{"formula": "Nb5Ir7", "sg": "Pmm2", "case": "-1.2% strain applied along the [010] axis", "xc": "CHGNet 0.3.0 (machine-learned potential)", "remark": "doubtful: it relaxed to a cell whose proportions differ from the given one's by over 8%", "strain-induced change in total energy [meV/atom]": 0.572, "uniaxial stress (tension positive) [GPa]": -0.926}
{"formula": "lanthanum fluoride selenide", "sg": "P63/mmc", "case": "biaxial ε_∥ = +1%, (0001) plane", "xc": "PBEsol", "strain-induced change in total energy [meV/atom]": 2.471, "average of the two in-plane principal stresses (tension taken as positive) [GPa]": 2.045}
{"formula": "Zr4Rh4SbAs3", "sg": "P-43m", "case": "-2.25% uniaxial strain along [001], other dimensions held", "xc": "PET-OMAD-S (machine-learned potential)", "strain-induced change in total energy [meV/atom]": 6.404, "uniaxial stress (tension positive) [GPa]": -5.080}
{"formula": "IrRh5Al8", "sg": "P2/m", "case": "(001) in-plane biaxial strain of +1.5%, no out-of-plane cell relaxation", "xc": "PET-OMat-S (machine-learned potential)", "strain-induced change in total energy [meV/atom]": 7.185, "average of the two in-plane principal stresses (tension taken as positive) [GPa]": 4.917}
{"formula": "Co3Ag4Cu", "sg": "P2/m", "case": "(001) in-plane biaxial strain of +1.5%, no out-of-plane cell relaxation", "xc": "PET-OMat-S (machine-learned potential)", "strain-induced change in total energy [meV/atom]": 5.161, "average of the two in-plane principal stresses (tension taken as positive) [GPa]": 3.596}
{"formula": "W2MoCo3", "sg": "Pmm2", "case": "biaxial ε_∥ = +2.4%, (010) plane", "xc": "HSE06", "remark": "doubtful", "strain-induced change in total energy [meV/atom]": 15.17}
{"formula": "ZrPd6Ga", "sg": "Amm2", "case": "biaxial ε_∥ = +1%, (001) plane", "xc": "PET-OMAD-S (machine-learned potential)", "strain-induced change in total energy [meV/atom]": 2.842, "average of the two in-plane principal stresses (tension taken as positive) [GPa]": 2.992}
{"formula": "HfSnSe4", "sg": "P-3m1", "case": "biaxial ε_∥ = -1%, (0001) plane", "xc": "optB88-vdW", "strain-induced change in total energy [meV/atom]": 2.178, "average of the two in-plane principal stresses (tension taken as positive) [GPa]": -1.323}